Simulation summary

| Formula | Symmetry | Case | Functional | Result |
|---|---|---|---|---|
| MgYCuAsP | P3m1 | 2 + 2 superlattice | PBEsol | cell volume per atom 19.2 Å^3/atom |
| tetragonal K2AgF5 | P4/mmm, No. 123 | - | PBEsol | formation energy -1.95 eV atom⁻¹ |